Calculated properties

A hydroxyl's O at interstitial H (charge +1) in In-Ga-Zn oxide (amorphous, 5:1:6 metal atomic ratio) was studied in r²SCAN with a full core hole (remark: such values missed their lab check; a learned potential made the glass; some sites aren't minima in HSE06; some sites include a lasting rearrangement of the glass), where its center of gravity of the O K-edge absorption from 528 to 548 eV (mean of the 7 sites coordinated to 3 In, 1 eV broadening, energy scale calibrated to the measured ZnO peak) equals 539.26 eV, its centroid of the O K-edge X-ray absorption spectrum from 528 to 548 eV, broadened by 1 eV, aligned to the experimental peak of ZnO and averaged over the 8 O sites coordinated by 1 In and 2 Zn equals 539.32 eV, its E_onset(defect) − E_onset(defect-free) for the O K edge of the same atom, averaged over 30 sites equals 1.87 eV, its O K-edge absorption onset shift relative to the same atom without the defect, minimum over 30 sites equals 0.89 eV, its O K-edge absorption onset shift relative to the same atom without the defect, maximum over 30 sites equals 2.51 eV and its O K-edge onset shift std. dev. (1σ, 30 sites) equals 0.34 eV.
The O atom (of those within 4 Å) whose 1s level changes most at an O vacancy (charge +2) in In-Ga-Zn oxide (amorphous, 1:2:1 metal atomic ratio) was studied in LAK with a full core hole on r²SCAN geometries (remark: such values missed their lab check; a learned potential made the glass; some sites aren't minima in HSE06; some sites include a lasting rearrangement of the glass), where its centroid of the O K-edge X-ray absorption spectrum from 528 to 548 eV, broadened by 1 eV, aligned to the experimental peak of ZnO and averaged over the 3 O sites coordinated by 1 In and 2 Ga equals 538.35 eV, its centre of gravity of the oxygen K-edge absorption spectrum over 528–548 eV, with 1 eV broadening and calibration to the measured peak of ZnO, averaged across the 4 sites with 1 In, 2 Ga and 1 Zn as bonded neighbours equals 538.39 eV, its E_onset(defect) − E_onset(defect-free) for the O K edge of the same atom, averaged over 34 sites equals -0.28 eV, its O K-edge absorption onset shift relative to the same atom without the defect, minimum over 34 sites equals -1.91 eV, its O K-edge absorption onset shift relative to the same atom without the defect, maximum over 34 sites equals 0.51 eV and its O K-edge onset shift std. dev. (1σ, 34 sites) equals 0.46 eV.
Within r²SCAN with half a core hole, a random O atom in In-Ga-Zn oxide (amorphous, 2:2:1 metal atomic ratio) (defect-free) (remark: such values missed their lab check; a learned potential made the glass) is found to have a centroid of the O K-edge X-ray absorption spectrum from 528 to 548 eV, broadened by 1 eV, aligned to the experimental peak of ZnO and averaged over the 4 O sites coordinated by 3 In and 1 Ga of 538.54 eV, a centroid of the O K-edge X-ray absorption spectrum from 528 to 548 eV, broadened by 1 eV, aligned to the experimental peak of ZnO and averaged over the 6 O sites coordinated by 3 In and 1 Zn of 538.56 eV, a centroid of the O K-edge X-ray absorption spectrum from 528 to 548 eV, broadened by 1 eV, aligned to the experimental peak of ZnO and averaged over the 13 O sites coordinated by 1 In and 2 Ga of 539.01 eV, a centre of gravity of the oxygen K-edge absorption spectrum over 528–548 eV, with 1 eV broadening and calibration to the measured peak of ZnO, averaged across the 3 sites with 1 In, 2 Ga and 1 Zn as bonded neighbours of 539.07 eV, a centre of gravity of the oxygen K-edge absorption spectrum over 528–548 eV, with 1 eV broadening and calibration to the measured peak of ZnO, averaged across the 8 sites with 1 In, 1 Ga and 1 Zn as bonded neighbours of 538.80 eV and a centre of gravity of the oxygen K-edge absorption spectrum over 528–548 eV, with 1 eV broadening and calibration to the measured peak of ZnO, averaged across the 3 sites with 1 In, 1 Ga and 2 Zn as bonded neighbours of 538.64 eV.
A hydroxyl's O at interstitial H (charge +1) in In-Ga-Zn oxide (amorphous, 2:3:1 metal atomic ratio) was studied in r²SCAN with half a core hole (remark: such values missed their lab check; a learned potential made the glass; some sites aren't minima in HSE06; some sites include a lasting rearrangement of the glass), where its centroid of the O K-edge X-ray absorption spectrum from 528 to 548 eV, broadened by 1 eV, aligned to the experimental peak of ZnO and averaged over the 3 O sites coordinated by 1 In and 2 Ga equals 540.66 eV, its centre of gravity of the oxygen K-edge absorption spectrum over 528–548 eV, with 1 eV broadening and calibration to the measured peak of ZnO, averaged across the 4 sites with 1 In, 1 Ga and 1 Zn as bonded neighbours equals 540.10 eV, its E_onset(defect) − E_onset(defect-free) for the O K edge of the same atom, averaged over 34 sites equals 2.03 eV, its O K-edge absorption onset shift relative to the same atom without the defect, minimum over 34 sites equals 1.33 eV, its O K-edge absorption onset shift relative to the same atom without the defect, maximum over 34 sites equals 2.50 eV and its O K-edge onset shift std. dev. (1σ, 34 sites) equals 0.34 eV.